Computed values

When La2ZnO4 in Pnma is calculated with r2SCAN+D4, the magnetization M is 0.00 Bohr magnetons per atom.

When Ag3CuS2 in I41/a is calculated with r2SCAN meta-GGA, the magnetization M is 0.00 Bohr magnetons per atom.

When Ba2Ag3In in Cm is calculated with r2SCAN meta-GGA, the magnetization M is 0.00 Bohr magnetons per atom.

We ran r2SCAN meta-GGA on Zr6FeAl2 in P-62m and found that its magnetization M is 0.00 Bohr magnetons per atom.

We ran r2SCAN meta-GGA on Ba4O3 in Pm-3m and found that its magnetization M is 0.00 Bohr magnetons per atom.

When LiEu3O4 in Pnma is calculated with r2SCAN meta-GGA, the magnetization M is 2.50 Bohr magnetons per atom.

We ran HSE06 hybrid DFT on PbW2O8 in P2/c and found that its magnetization M is 0.00 Bohr magnetons per atom.

When TiTa2AlC2 in P63/mmc is calculated with r2SCAN meta-GGA, the magnetization M is 0.00 Bohr magnetons per atom.

When Bi2Te2O7 in C2/m is calculated with HSE06 hybrid DFT, the magnetization M is 0.00 Bohr magnetons per atom.

We ran r2SCAN+rVV10 on MgV2Ru3 in P-3m1 and found that its magnetization M is 0.00 Bohr magnetons per atom.

When HfZrC in C2/m is calculated with r2SCAN meta-GGA, the magnetization M is 0.00 Bohr magnetons per atom.

When Ba16O15F in Im-3m is calculated with r2SCAN0, the magnetization M is 0.00 Bohr magnetons per atom.

We ran r2SCANh on ZB GaAs and found that its magnetization M is 0.00 Bohr magnetons per atom.

When Ti3V3Ge5 in C2/m is calculated with r2SCAN meta-GGA, the magnetization M is 0.00 Bohr magnetons per atom.

When KNaGeO3 in Pna21 is calculated with HSE06 hybrid DFT, the magnetization M is 0.00 Bohr magnetons per atom.

When PdAg7 in Fm-3m is calculated with r2SCAN+rVV10, the magnetization M is 0.00 Bohr magnetons per atom.